1. Cl⁻ production by DEA to gas-phase NbFCl with NbF as the neutral fragment: r2SCAN-D4//ωB97X-D3(BJ) (remark: not checked against measurements) thermochemical threshold at 0 K 1.52 eV